First-principles data

## Cl₄ORb₆ (R3̄c)
r2SCAN+rVV10 results
shortest Rb–O bond length: 2.68 angstrom
shortest Rb–Cl bond length: 3.22 angstrom

## Al₅Si (Cmmm)
DFT (r2SCAN) results
Re(ε) at 633 nm: -51
imaginary part of the relative permittivity at 633 nm: 43

## TlSr2NbO6 (P21/c)
DFT (r2SCAN) results
CBM effective mass: 0.46 m₀

## AgBr₄Cl₂CuRb₂ (I4/mmm)
r2SCAN+U+rVV10 results
electric field gradient Vzz at Cu: -6.15 ×10²¹ V/m²
electric field gradient asymmetry η at the copper nucleus: 0.00
Cu quadrupolar coupling constant CQ (absolute value): 32.7 MHz
highest ν_NQR(Cu): 16.3 MHz
electric field gradient Vzz at Br: 46.3 ×10²¹ V/m²
electric field gradient asymmetry η at the bromine nucleus: 0.01